Within r²SCAN, HgZn4Se3Te2(11-20) surface (R3m, No. 160) (6.2 Å film) is found to have a surface energy of 0.27 J/m².